First-principles data

Q: What does rVV10 give for rhombohedral Bi3Te4 [R-3m]?
A: The average volume per atom is 36 Å³ per atom.

Task: estimate the MGGAC result for the (100) face of monoclinic Pt3V [P2_1/m] (9.4 Å film).
Answer: workfunction 5.3 eV